Calculated properties

O6Pb2Ti [C222, No. 21]; r²SCAN (remark: doubtful); electron effective mass 1.78 mₑ
CaRu2ZrO6 [R32]; MACE-MPA-0 (machine-learned potential); average volume per atom 11.3 Å³ per atom
PHF2 [P212121], +2% biaxial strain in the (001) plane; rev-vdW-DF2; elastic strain energy 0.670 meV atom⁻¹; mean in-plane stress σ∥ (positive = tensile) 0.417 GPa
ordered Ge0.5Si0.5S2 [I-4, No. 82], uniaxially strained by +2.4% along [110]; WC; electron effective mass 0.69 mₑ
ordered In0.4Ga0.6P [C2, No. 5]; GGA-PBEsol; harmonic average of the effective mass of holes over crystal directions 0.154 mₑ
HfN4TaTi2 [P3m1, No. 156]; GGA-PBE; unit-cell edge length a 3.012 Å; cell parameter along the c axis 21.32 Å; density 10.13 g/cm3; mean distance to the closest neighbouring atom 2.176 Å
Au4Hf3 [R-3, No. 148], lattice parameters set to Th3Au4 values; r²SCAN; mean distance to the closest neighbouring atom 2.836 Å; average distance from the Hf site to its 10 nearest neighbors 3.262 Å
YInAl2O6 [R32]; MACE-MPA-0 (machine-learned potential); elastic stiffness c11 -120.5 GPa; elastic stiffness c12 620.4 GPa; elastic stiffness c13 75.18 GPa; elastic stiffness c33 295.4 GPa; elastic stiffness c44 86.46 GPa
CNNbTa [R3m, No. 160], (10-10) biaxial strain, ε = -1%; GGA-PBEsol; average volume per atom 10.7 Å³ per atom
Hf2S10SnZr2 [P-3m1, No. 164], (0001) biaxial strain, ε = +1.5%; PET-OMAD-S+D3(BJ) (machine-learned potential); elastic strain energy 4.488 meV atom⁻¹; mean in-plane stress σ∥ (positive = tensile) 2.307 GPa
MgMnCo2Ag2 [P21/m], -2.25% uniaxial strain along [001]; GGA-PBEsol; unit-cell edge length a 5.286 Å; b-axis length 4.040 Å; cell parameter along the c axis 7.870 Å; density 8.273 g/cm3; mean distance to the closest neighbouring atom 2.464 Å; minimum distance from Mg to its nearest neighbors 2.542 Å
ordered In0.6Ga0.4Sb [Cm, No. 8], uniaxially strained by -1.2% along [100]; r²SCAN; average volume per atom 32.4 Å³ per atom
GeNiPtSi [Pm, No. 6], (001) biaxial strain, ε = -2.4%; GGA-PBE; unit-cell edge length a 5.345 Å; b-axis length 3.469 Å; cell parameter along the c axis 6.162 Å; density 10.30 g/cm3; mean distance to the closest neighbouring atom 2.375 Å; minimum distance from Pt to its nearest neighbors 2.438 Å
Ba3AlAs3 [Cmce], +4.5% biaxial strain in the (001) plane; GGA-PBE; harmonic average of the effective mass of holes over crystal directions 0.612 mₑ
MnO6Sr2Zr [P4/mmm, No. 123]; GGA-PBE (remark: not the ground state); elastic stiffness c44 89.07 GPa; max. atomic spin moment ms 2.385 μB
In2SbAsSe3Te3, sheet; HSE06@PBE; calculated smallest direct gap 1.283 eV
C2NbSi [P3m1, No. 156]; SCAN (remark: doubtful: it includes the strain energy of another functional's geometry); enthalpy of formation -0.04 eV/atom
CuO3Sn [R32, No. 155]; SevenNet-l3i5 (machine-learned potential); average volume per atom 11.7 Å³ per atom
AlB5N4As2 [P3m1]; r2SCAN+rVV10; density of electronic states g(E) within roughly 0.4 eV on either side of the Fermi level 0.259 states/eV per atom
InN [F-43m, No. 216], uniaxially strained by -1.5% along [110]; PET-OMat-S (machine-learned potential); elastic strain energy 1.628 meV atom⁻¹; uniaxial stress (tension positive) -2.245 GPa
CaCdPtSn [Amm2, No. 38], (010) biaxial strain, ε = -1.5%; GGA-PBEsol; distance from Sn to its farthest first-shell neighbor 3.484 Å; ε⊥ (normal to the (010) plane) 1.298 %
L12 Ag3In; GGA-PBEsol (remark: doubtful); density of electronic states g(E) within roughly 0.2 eV on either side of the Fermi level 0.296 states/eV per atom
BiC2GaTi4 [P-6m2, No. 187], uniaxially strained by -0.75% along [0001]; GGA-PBE; unit-cell edge length a 3.191 Å; cell parameter along the c axis 13.51 Å; density 6.886 g/cm3; mean distance to the closest neighbouring atom 2.339 Å; minimum distance from Ga to its nearest neighbors 2.845 Å; distance from Ga to its farthest first-shell neighbor 3.191 Å
HfZrSi2O8 [C2/m]; PBE+D3(BJ); average volume per atom 12.5 Å³ per atom